Holes in Ca3Al3TaSi2O14 (P321) was studied in r²SCAN+SOC (remark: The holes are so heavy that they may hop rather than move in bands, which the calculation assumes), where its max. power factor/τ (T = 300 K) equals 14 ×10¹⁰ W/(m K² s), its max. power factor/τ (T = 600 K) equals 16 ×10¹⁰ W/(m K² s) and its max. power factor/τ (T = 900 K) equals 16 ×10¹⁰ W/(m K² s).
Within r2SCAN, TbPdSn (Pnma) is found to have a ρ (I ∥ a) at 300 K of 50 μΩ cm, a ρ_b(300 K) of 31 μΩ cm and a ρ_c(300 K) of 46 μΩ cm.
Within r2SCAN, Mg(HSeO3)2 (P21/c) (at 300 K) is found to have a phonon thermal conductivity (κ_ph) of 3.1 W/mK, a k_L (no isotope scattering) of 3.1 W/mK, a lattice thermal conductivity at a grain size of 100 nm of 2.4 W/mK, a phonon thermal diffusivity of 1.4 mm²/s, a heat capacity at constant volume (C_v) of 2.21 MJ/(m³ K) and a heat-capacity-weighted anharmonic linewidth-to-frequency ratio in percent of 3.2.
Within r²SCAN+rVV10, BaSrAs₆ (Cm) is found to have an average volume per atom of 26.3 Å³ per atom.
Within r²SCAN+SOC, holes in Ba4P2O (Cmce) (remark: The undoped crystal's own electrons and holes change the coefficient by 10 μV/K or more up to 10¹⁸ per cm³ at 900 K, and the second set's often at heavier doping and lower temperature too. Those values hang on the gap, and on giving electrons and holes the same relaxation time. r2SCAN usually makes a gap too narrow. HSE06 gives these bands a gap of 1.58 eV) is found to have a thermopower at 300 K for a doping level of 1e+18 cm⁻³ of 610 μV K⁻¹, a thermopower at 300 K for a doping level of 1e+19 cm⁻³ of 412 μV K⁻¹, a thermopower at 300 K for a doping level of 1e+20 cm⁻³ of 224 μV K⁻¹ and a thermopower at 300 K for a doping level of 1e+21 cm⁻³ of 71 μV K⁻¹.
Within r²SCAN+SOC, holes in AgBiO2 (P21/m) is found to have a thermopower at 900 K for a doping level of 1e+18 cm⁻³ of 788 μV K⁻¹, a thermopower at 900 K for a doping level of 1e+19 cm⁻³ of 592 μV K⁻¹, a thermopower at 900 K for a doping level of 1e+20 cm⁻³ of 395 μV K⁻¹ and a thermopower at 900 K for a doping level of 1e+21 cm⁻³ of 204 μV K⁻¹.
Within r2SCAN, MnCu₃ (Pm3̄m) is found to have a magnetization M of 0.00 μ_B/atom.
Within r2SCAN, Ag₂Zn(SCN)₄ (C2/c) is found to have a Froehlich coupling parameter of the electron polaron of 3.08, a polaronic binding energy of a conduction electron of 72 meV, a m*_pol (electron) of 3.0 m0, a Fröhlich electron-phonon coupling parameter for holes of 5.48, a binding energy of the hole polaron of 126 meV and an effective longitudinal optical phonon frequency of 21 meV.
Within r2SCAN, Na₂PdS₂ (Cmc2₁) is found to have a distance between the nearest palladium and sulfur atoms of 2.36 Å and a distance between the nearest sodium and sulfur atoms of 2.81 Å.
Within HSE06+SOC, holes in Zn5TeSe4 (I-4m2) is found to have a thermopower at 600 K for a doping level of 1e+18 cm⁻³ of 571 μV K⁻¹, a thermopower at 600 K for a doping level of 1e+19 cm⁻³ of 377 μV K⁻¹, a thermopower at 600 K for a doping level of 1e+20 cm⁻³ of 215 μV K⁻¹ and a thermopower at 600 K for a doping level of 1e+21 cm⁻³ of 103 μV K⁻¹.
Within r2SCAN, Ti₄GeN₃ (P6₃/mmc) is found to have a λ of 0.55, a Σλ_ν/λ for the three lowest phonon branches (ν = 1–3) of 10 %, a superconducting T_c of 3.7 K, a T_c^aniso of 3.9 K, a T_c^McMillan of 4.2 K and a critical temperature T_c estimated with the Allen–Dynes equation of 4.3 K.
Within r2SCAN, LiScSi₂O₆ clinopyroxene (C2/c) is found to have a hull distance of 0.0 meV atom⁻¹, an E_coh of 6.37 eV/atom and a ρ of 3.07 g/cc.